Simulation summary

compound	symmetry	system	theory	remark	result
diffusion of the pair of substitutional Ag and a vacancy on Al sites along the Σ3 (112)[1-10] symmetric tilt grain boundary in CsCl-type IrAl	-	-	RPBE	not checked against measurements; a path might leave an antisite behind	migration energy along [11-1] 3.17 eV; lowest-direction migration energy relative to bulk -0.23 eV; migration barrier in the easiest direction minus the bulk's, plus the segregation energy -0.54 eV
TaN	P-6m2, hexagonal	Rh diffusion via vacancies, on Ta's site, paired with a vacancy of Ta	PBEsol on r²SCAN geometries	not checked against measurements; activation energies built on it missed their lab check	migration energy in the (001) plane 3.74 eV; E_m (3D), upper bound 4.32 eV; E_saddle,max (solute hops) − E_min (solute–vacancy pair) 3.12 eV
TiN	Fm-3m, cubic	Cd diffusing interstitially	RPBE on r²SCAN geometries	not checked against measurements	activation energy for migration in three dimensions 0.50 eV; dissolution energy of Cd at the rate-limiting saddle point (reference: bulk cadmium) 14.16 eV
atomic La adsorbed on the Si-terminated (101) facet of LaSi2 (structure type ThSi2)	-	top atoms shifted to the lowest form found in the cut's own cell	r2SCAN	this method missed its lab check on pure metals' adatoms; its lowest form is La on Si's site plus Si adatom; a lower path may exist; uses lower magnetic states in which it wasn't relaxed; this form of the face wouldn't be stable in equilibrium	migration energy along [010] 0.94 eV; activation energy for diffusion along [010] (formation + migration), stoichiometric crystal at 300 °C 2.07 eV; TS energy along [010] relative to the unreconstructed defect 0.50 eV; migration barrier across [010] 1.22 eV; E_a of diffusion ⊥ [010], formation energy included, stoichiometric crystal at 300 °C 2.36 eV; E_m across [010] (from the lowest metastable state on the path) 0.79 eV